formula  symmetry  functional  m_h* (ab plane) [m0]  hole effective mass along the c axis [m0]
CaMnMo2O8  I-4m2  r2SCAN+U  3.4  13